Computed values

Crystal & Space group & Functional & Result \\
\hline
Cu$_{2}$Au$_{13}$ & P$\bar{1}$ & DFT (r2SCAN) & volume 17 Å³ per atom \\
NaPb2MnCl8 & P2/m & r2SCAN+U+rVV10 & volume 27 Å³ per atom \\
Y2Ir3PdGa4 & P-4m2 & DFT (r2SCAN) & absorption of a small sphere in water (400 to 700 nm) 18 μm²/μm³; absorption of a small sphere in water (700 to 1350 nm) 5.8 μm²/μm³ \\
Ca$_{2}$Pt$_{4}$CuGa$_{3}$ & P$\bar{4}$m2 & DFT (r2SCAN) & plasma frequency 4.26 eV; rms Fermi velocity 6.01 ×10⁵ m/s; resistivity times mean free path 16.8 ×10⁻¹⁶ Ω m²; lowest plasma frequency 4.12 eV; highest plasma frequency 4.32 eV; resistivity times mean free path along best axis 15.8 ×10⁻¹⁶ Ω m² \\
KH$_{2}$SeI & Pmma & hybrid DFT (HSE06) & calculated band gap 4.7 eV \\
FeRh$_{2}$Zn & P4/mmm & DFT (r2SCAN) & permittivity at 633 nm (ε1) 7.3; permittivity at 633 nm (ε2) 26 \\
MgAg$_{4}$Sb & C2/m & DFT (r2SCAN) & elastic constant (C44) 24.7 GPa; elastic constant (C55) 13.5 GPa; elastic constant (C66) 20.2 GPa; elastic constant (C15) 6.4 GPa; elastic constant (C25) -8.1 GPa; elastic constant (C35) 0.3 GPa \\
AgAu2Zn2 & P4/mbm & DFT (r2SCAN) & mean Bader basin volume (Ag) 18.5 Å³; mean Bader basin volume (Au) 20.2 Å³; mean Bader basin volume (Zn) 12.0 Å³ \\
Ga$_{4}$SnS$_{7}$ & Pc & DFT (r2SCAN) & elastic constant (C44) 19.8 GPa; elastic constant (C55) 12.9 GPa; elastic constant (C66) 16.6 GPa; elastic constant (C15) -0.1 GPa; elastic constant (C25) -0.9 GPa; elastic constant (C35) -5.1 GPa \\
Fr$_{2}$Sr$_{2}$BiSb & P4mm & r2SCAN+rVV10 & electron density of states mass 0.18 m_e; effective density of conduction states at 300 K 1.9e+18 per cm³; distance to the next conduction band 0.62 eV; hole mass 1.3 m_e; hole density of states mass 1.8 m_e; effective density of valence states at 300 K 6.1e+19 per cm³ \\
GdAgTe$_{2}$ & P$\bar{4}$2$_{1}$m & r2SCAN+rVV10 & bulk over shear modulus 2.03; longitudinal sound speed 3.21 km/s; transverse sound speed 1.75 km/s; mean sound speed 1.95 km/s; Debye temperature 187 K; minimum lattice thermal conductivity 0.39 W/(m K) \\
CaPtCuAl$_{5}$ & Imm2 & DFT (r2SCAN) & interband ε2 (0.5 eV) 27; interband ε2 (0.75 eV) 33; interband ε2 (1 eV) 32; interband ε2 (1.25 eV) 29; interband ε2 (1.5 eV) 25; interband ε2 (2 eV) 27 \\